Calculated properties

The (100) surface of HfNb5C4 (C2/m) (19.9 Å thick) was studied in HSEsol, where its theoretical bandgap energy equals 0.0 eV.
Within DFT (LDA), an ultrathin sheet of BeTlSbCl6 (P3) (1L) is found to have a theoretical bandgap energy of 2.4 eV.
BaPb2 (Pnma) was studied in DFT (r2SCAN) (remark: doubtful: the gap is so narrow that the bands may be crossed or inverted), where its theoretical bandgap energy equals 0.0 eV.
Within BEEF-vdW, the (100) surface of IrCo5Ni (I4mm) (6.3 Å film) is found to have a theoretical bandgap energy of 0.0 eV.
The (110) surface of ZrIrCuAl (F-43m) (6.6 Å film) was studied in hybrid DFT (HSE06), where its theoretical bandgap energy equals 0.0 eV.
Within hybrid DFT (HSE06), LaYAgCu (F-43m) is found to have a theoretical bandgap energy of 0.0 eV.
The (11-20) surface of Zr2ZnN (R-3m) (9.8 Å thick) was studied in hybrid DFT (HSE06), where its theoretical bandgap energy equals 0.0 eV.
The (010) surface of La6NO5 (C2/m) (10.9 Å thick) was studied in DFT-PBEsol, where its theoretical bandgap energy equals 0.0 eV.
V3CrPt12 (Im-3m) was studied in DFT (LDA), where its theoretical bandgap energy equals 0.0 eV.
The (010) surface of Rb2CuTaSe4 (Fddd) (6.9 Å thick) was studied in DFT-PBEsol, where its theoretical bandgap energy equals 1.9 eV.
Within r²SCAN+SOC, the (10-10) surface of Ca2Ag (P-62m) (14.1 Å thick) is found to have a theoretical bandgap energy of 0.0 eV.
An ultrathin sheet of PbZnSeTe (P3m1) (2 monolayers) was studied in rVV10, where its theoretical bandgap energy equals 0.3 eV.
Within PBEsol+DMFT, CoPtNi2 (I-4m2) is found to have a theoretical bandgap energy of 0.0 eV.
A thin film exposing the (100) face of SrIr2Si2 (~8 Å thick, indexed on the ordered crystal's axes, outermost Ir replaced by Ni) was studied in DFT (r2SCAN), where its theoretical bandgap energy equals 0.0 eV.
Within DFT (r2SCAN), the (11-20) surface of VGaO2 (R-3m) (8.3 Å thick) is found to have a theoretical bandgap energy of 0.0 eV.
Within hybrid DFT (HSE06), a thin film exposing the (110) face of Cs2TcBr6 (~11 Å thick, indexed on the ordered crystal's axes, outermost Br replaced by Cl) (remark: doubtful: the run may have ended in a false, metastable or unconverged electronic or spin state) is found to have a theoretical bandgap energy of 0.0 eV.
The (110) surface of Zr2Pt2GaBi (I-42d) (11.2 Å thick) was studied in hybrid DFT (HSE06) (remark: doubtful: the gap is so narrow that the bands may be crossed or inverted), where its theoretical bandgap energy equals 0.1 eV.
Within hybrid DFT (HSE06), the (110) surface of CsClF (I4/mmm) (6.0 Å film) is found to have a theoretical bandgap energy of 5.0 eV.
The (100) surface of Ni2CuAl (I4/mmm) (9.3 Å thick) was studied in DFT (r2SCAN), where its theoretical bandgap energy equals 0.0 eV.
Within hybrid DFT (HSE06), the (100) surface of ordered Hf0.8Zr0.2C (I4/m) (14.6 Å thick) is found to have a theoretical bandgap energy of 0.0 eV.
ordered KI1.5Br0.5 (C2/m) was studied in hybrid DFT (HSE06), where its theoretical bandgap energy equals 2.8 eV.
Within HISS, the (010) surface of CuHgInTe3 (Cm) (8.9 Å thick) is found to have a theoretical bandgap energy of 1.8 eV.
Within r²SCAN+SOC, the (010) surface of SrLa5Ag6 (Cmmm) (8.0 Å thick) is found to have a theoretical bandgap energy of 0.0 eV.
Within HISS+SOC, the (10-10) surface of TiNbSi (P-62m) (17.6 Å thick) is found to have a theoretical bandgap energy of 0.0 eV.